We ran r2SCAN+rVV10 on a free-standing (011) slab of polar orthorhombic (Pca21) ZrO₂ with 8 cation layers (polar axis c, with 3 × (O replaced by NH) on each face per 38 Å² cell) (remark: not checked against measurements) and found that its change from the bulk in the spacing between cation layers 7 and 8 (counted from the polarization's positive face) is -13.6 %.